Computed values

Crystal  Symmetry  System  Theory  Remark  Result
pair of neutral Sc and Ta atoms in vacuum  -  lowest electronic state found, relative to the separated-atom limit  scalar-relativistic ωB97M-V  not checked against measurements  E_int at R = 0.3 Å 8670.9 eV; E_int at R = 0.35 Å 5780.3 eV; E_int at R = 0.4 Å 3954.8 eV; E_int at R = 0.45 Å 2756.8 eV; E_int at R = 0.5 Å 1970.0 eV; E_int at R = 0.6 Å 1077.9 eV
gaseous Si2H5(NiPr2)  -  name: (diisopropylamino)disilane  ωB97M-V//ωB97X-D3(BJ)  the ion is at best metastable  Si 3p weight in the excess-electron MO of the relaxed anion 49 %; Si 3s weight in the excess-electron MO of the relaxed anion 18 %; H 1s weight in the excess-electron MO of the relaxed anion 14 %; N 2p weight in the excess-electron MO of the relaxed anion 9 %; excess-electron orbital weight outside the occupied free-atom shells (relaxed anion) 7 %; r_rms (added-electron orbital, anion at its optimized geometry) 2.5 angstrom
antipolar orthorhombic (Pbca) ZrO2 doped with 3.12 cat.% Ca, charge-compensated by oxygen vacancies on 1.56% of the O sites  -  lattice-matched to the polar phase's (111) plane under -2% biaxial strain, own minimum-energy orientation, cation disorder from a single Zr31CaO63 SQS  DFT (r2SCAN)  not checked against measurements  calculated band gap (counting any defect levels) 4.18 eV
CoCp2 adsorbed on hydroxylated anatase TiO2(001), with 4.7 terminal OH per nm²  -  molecular adsorption, coverage 0.78 nm⁻²  r²SCAN+rVV10  not checked against measurements; the gap nearly closes, so it's sensitive to the cell and method; the real surface's reconstruction is left out  electronic adsorption energy ΔE_ads, exothermic negative -1.24 eV
amorphous SiCN:H dielectric whose H atomic fraction is 39% (represented by Si36N22C28H54)  -  reaction Si-H + H2O → Si-OH + H2 of one molecule with one Si-H bond, one representative site: d(Si–H) = 1.5 Å, attacked Si neighbors 1 H + 1 N + 2 C, leaving H neighbors 1 Si  transition-state theory on r²SCAN+rVV10  not checked against measurements; the glass is a bond-switching model; no tunnelling or back reaction  base-10 logarithm of the ZPE-inclusive rate prefactor in s⁻¹ at 25 °C 13.1; common logarithm of the rate constant in s⁻¹ at T = 400 °C, given a molecule neighboring the bond -2.5; log₁₀ k_eff (effective rate per bond in s⁻¹, equilibrium with 1 bar gas, 400 °C) -5.5; base-10 logarithm of the ZPE-inclusive rate prefactor in s⁻¹ at 400 °C 11.9; common logarithm of the rate constant in s⁻¹ at T = 900 °C, given a molecule neighboring the bond 3.3; log₁₀ k_eff (effective rate per bond in s⁻¹, equilibrium with 1 bar gas, 900 °C) -0.7
gaseous TaBr2  -  name: tantalum dibromide  ωB97M-V//ωB97X-D3(BJ)  a ground state's spin is unsure  Ta 6s weight in the excess-electron MO of the relaxed anion 60 %; Ta 5d weight in the excess-electron MO of the relaxed anion 37 %; r_rms (added-electron orbital, anion at its optimized geometry) 2.1 angstrom
P substituting for Ni at the Σ7 (321)[-111] symmetric tilt grain boundary in CsCl-type NiAl  -  one solute atom per 0.92 nm²  DFT (r2SCAN)  not checked against measurements  Rice-Wang change in work of separation per solute atom, solute at its most stable site on either fracture surface (negative if embrittling) -1.11 eV; solute-induced change in work of separation, with the solute at its most stable site on either fracture surface -0.19 J/m2; ΔE_seg,surf vs substitutional site in bulk NiAl, most stable site on either fracture surface, negative if bound -2.76 eV
gas-phase dissociation n-C3F7I → C2F5 + CF2I  -  parent molecule: heptafluoro-1-iodopropane  PBE0-D3(BJ)//ωB97X-D3(BJ)  not checked against measurements  BDE at 0 K 3.42 eV
cubic Mo  Im-3m  pure shear stress on the (123) plane in the [11-1] direction  DFT-PBEsol  -  true shear stress τ at γ = 1.4% 1.95 GPa; true shear stress τ at γ = 3.5% 4.79 GPa; true shear stress τ at γ = 7% 9.13 GPa; true shear stress τ at γ = 10.5% 12.7 GPa; true shear stress τ at γ = 14% 15.3 GPa; true shear stress τ at γ = 17.5% 17.0 GPa
pair of neutral Hg and Pb atoms in vacuum  -  lowest-energy state found, separate α and β spatial orbitals  scalar-relativistic r²SCAN  -  S² expectation value at an internuclear distance of 1 Å 0.00; S² expectation value at an internuclear distance of 1.1 Å 0.00; S² expectation value at an internuclear distance of 1.2 Å 0.00; S² expectation value at an internuclear distance of 1.3 Å 2.01; S² expectation value at an internuclear distance of 1.4 Å 2.01; S² expectation value at an internuclear distance of 1.5 Å 2.01
otherwise clean 2×1-reconstructed Si(001) under an in-plane strain of +3.0%  -  reaction Cl* + H* → HCl(g) (recombinative desorption) at the two atoms of one dimer (Si-Cl and Si-H), A = 2.51 nm² per surface cell  r²SCAN+rVV10  a bare dimer is flat rather than buckled in some state; on this stretched face a flat dimer may be lower  zero-point vibrational contribution to the energy of reaction to the separated products -0.08 eV
rutile SnO2  P42/mnm  Ni_Sn center  r²SCAN with HSE06 band edges  a further charge may be stable; a charge may not be stable; the carriers may be the host's own; this method missed its lab check  most positive thermodynamically stable charge state 2 e
CH3CHCHC on Ni/Si-terminated NiSi(111)  -  -  rev-vdW-DF2  this method missed its lab check  formation energy relative to CH4(g) and H2(g) 3.59 eV
perovskite SrTiO3 with 1 Al for Ti and 1 F for O in 4 formula units  -  lowest arrangement found, stress-free, space group P4, pseudocubic axes a ≤ b ≤ c  DFT-PBEsol  the same calculation in r2SCAN+rVV10 missed its lab check; the cell is polar, so this may be a frozen ferroelectric's response; omits the quantum motion that keeps real SrTiO3 non-polar  soft-mode frequency along the a axis 31 cm^-1; soft-mode frequency ωs in the b direction 31 cm^-1; soft-mode frequency along the c axis 96 cm^-1; fraction of the a-axis ionic permittivity due to the soft mode 0.11; proportion of the ionic dielectric response along b arising from the soft phonon 0.11; ratio of the soft-mode dielectric strength to the ionic permittivity along c 0.36
a-In–Ga–Zn–O with cation ratio In:Ga:Zn = 2:1:2  -  In atom (bonded to 6 O; 3.77 Å from the defect) at an O vacancy holding two H (charge +2; as one H on metal and a hydroxyl; the missing O was bonded to 2 In, 1 Ga and 1 Zn; nearest metals Zn at 1.9 Å, In at 2.2 Å, Ga at 2.4 Å, In at 2.6 Å and Zn at 3.2 Å)  HSE06 on r²SCAN geometries  such values missed their lab check, which had only other elements; a learned potential made the glass; the sign means little, as η is near 1  ¹¹⁵In NQCC (C_Q) -297 MHz
gas-phase dissociation ZrCpH3 → ZrCpH2 + H  -  -  CCSD(T)//ωB97X-D3(BJ)  not checked against measurements  BDE at 0 K 3.11 eV
Si2N• center near the Si3N4/Si(001) interface  -  1.6 Å into the amorphous Si3N4 from interface 1, total charge 0, reaction: N-H + H′2 → N-H′ + HH′  HISS  one path at one site in one model; an end point may not be fully relaxed; not checked against measurements  EIS − [E(neutral passivated site) + E(H2, gas)] 0.60 eV; relative energy of the final state (zero = neutral passivated site alone + H2 gas) 0.60 eV
gas-phase reaction Si(CH3)3(NHSi(CH3)3) + SiH3NHSiH3 → Si(CH3)3(N(SiH3)2) + Si(CH3)3(NH2)  -  second reactant: a molecular model of an imide bridge; surface modeled: silicon nitride  ωB97X-D3(BJ)  -  distance between the Si and N atoms of the reacting bond in the first reactant 1.73 angstrom; Mayer bond order of the first reactant's reacting silicon–nitrogen bond 1.08; Hirshfeld charge q(Si) at the first reactant's reaction site 0.42 e; reacting H-N bond distance in reactant 2 1.01 angstrom; second-reactant Mayer bond order for the H–N bond that undergoes reaction 0.91
clean Ge(100)-p(2×2) with buckled dimers  -  surface Ge atom (bonded to 3 Ge, and to F of the adsorbate; 0.5 Å below the adsorbate-free surface's top heavy atom) beside reacted NF3 (split into F2N (on Ge) and F (on Ge)), adsorbed at an areal density of 0.78/nm²  r²SCAN ΔSCF on r²SCAN+rVV10 geometries  a 3p hole stands in for the 3d one; other products may be lower  binding energy Eb of the germanium 3d5/2 level with respect to the vacuum level of the surface without adsorbates (calibrated to one measured line) 34.56 eV; Ge 3d5/2 CLS relative to the substrate component 0.76 eV; Ge 3d5/2 core-level shift excluding final-state screening, relative to the same line of the substrate 0.46 eV; Ge 3d5/2 final-state shift vs. the substrate line 0.30 eV
the gas-phase dissociative electron attachment e⁻ + MoFCl2 → MoFCl + Cl⁻  -  -  PBE0-D3(BJ)//ωB97X-D3(BJ)  not checked against measurements  minimum energy thermochemically required for the reaction at 0 K 0.53 eV
a free-standing (110) film of 10 cation layers cut from monoclinic (P21/c) ZrO2  -  bare  r²SCAN+rVV10  not checked against measurements; the k-mesh can miss a band edge  ionisation energy I (mean of top and bottom faces) 6.04 eV; E_vac − E_CBM averaged over both faces 1.86 eV; calculated band gap (counting any surface states) 4.19 eV
Hacac* on Rh(211)  -  Hacac: acetylacetone (enol)  detailed balance with unit sticking on r²SCAN+rVV10//rev-vdW-DF2  the same calculation in rev-vdW-DF2 missed its lab check on binding energies; the slab's lower magnetic state isn't used  log10(k_des/s⁻¹) at 200 °C -6.9; log10(k_des/s⁻¹) at 300 °C -2.5; log10(k_des/s⁻¹) at 400 °C 0.5
a-InGaZnO4 obtained at a quenching rate of 3 K ps⁻¹  -  O atom (of a hydroxyl; neighbours Zn at 2.02 Å (which has 4 O), Ga at 2.16 Å (5 O), In at 2.32 Å (6 O); H at 0.991 Å; 0.99 Å from the defect) at interstitial H (charge +1; as a hydroxyl; nearest metals Zn at 2.4 Å, Zn at 2.5 Å, In at 2.6 Å, Ga at 2.9 Å and In at 3.0 Å)  LAK ΔSCF on r²SCAN geometries  a learned potential made the glass; includes a lasting rearrangement of the glass; without the cell's charged background, about 0.2 eV higher per unit of positive charge  O 1s binding energy relative to the average for oxygen in the defect-free film 1.22 eV
reactant complex of the gas-phase abstraction Ru(CH2CHCHCH2)(PhEt) + Cl → Ru(cyclo[C(CHCH3)CHCHCHCHCH])(CH2CHCHCH2) + HCl  -  doublet; PhEt: ethylbenzene  r²SCAN-D4//ωB97X-D3(BJ)  not checked against measurements  H − H(separated reactants) at 298 K -181.7 kJ mol⁻¹
process CH2Cl(g) + e⁻ → CH2(g) + Cl⁺(g) + 2e⁻  -  -  B2GP-PLYP-D3(BJ)//ωB97X-D3(BJ)  not checked against measurements  minimum energy thermochemically required for the reaction at 0 K 16.87 eV
one strontium atom on an unsupported, defect-free monolayer of 1T-HfSe2  -  at the energy maximum along the penetration reaction coordinate  r²SCAN+rVV10  the spin state depends on the k-mesh  local magnetic moment on the Sr atom from Hirshfeld partitioning 0.08 μB; spin moment of the whole cell (N↑ − N↓) 2 μB
the gas-phase reaction Ga(NEtMe)3 → GaH(NEtMe)2 + MeN=CHMe  -  -  CCSD(T)//PBE0-D3(BJ)  not checked against measurements  ΔH(298 K) of reaction 89.4 kJ mol⁻¹
one ruthenium atom on an unsupported, defect-free monolayer of 1T-TiS2  -  -  HSE06+rVV10 on r²SCAN+rVV10 geometries  not checked against measurements; assumes that the spin changes freely  Eb for penetration through the sheet, from the landing site 1.64 eV; ΔE‡ for passage through the sheet from the most stable site 1.72 eV
gas-phase dissociative ionization e⁻ + InHEt2 → InHEt + C2H5⁺ + 2 e⁻  -  -  r²SCAN-D4//ωB97X-D3(BJ)  not checked against measurements  minimum energy thermochemically required for the reaction at 0 K 10.44 eV
α-Al2O3  R-3c  Si on Al's site, charge 0, spin 1/2, about C3 symmetry, nucleus: O with 1 Si at 1.73 Å and 3 Al at 1.88 to 2.10 Å, 1.73 Å from the atom with the most spin, mean of 3 alike  r²SCAN on HSE06 geometries  this charge is never the stable one  ∫(ρ↑ − ρ↓) dV over the atom's Voronoi cell 0.048 electrons
H⁺ elimination from SiHCl2Br⁺ in vacuum to yield SiCl2Br  -  -  ωB97M-V//ωB97X-D3(BJ)  not checked against measurements  dissociation energy (T = 0 K) 6.59 eV
amorphous In-Ga-Zn oxide (In:Ga:Zn = 3:1:1)  -  In atom (bonded to 5 O; 2.68 Å from the defect) at an O vacancy holding two H (charge +2; as one H on metal and a hydroxyl; the missing O was bonded to 2 In and 2 Zn; nearest metals In at 2.0 Å, Zn at 2.2 Å, In at 2.4 Å, Zn at 2.7 Å and Zn at 3.1 Å)  HSE06 on r²SCAN geometries  such values missed their lab check, which had only other elements; a learned potential made the glass  ¹¹⁵In NQCC (C_Q) 253 MHz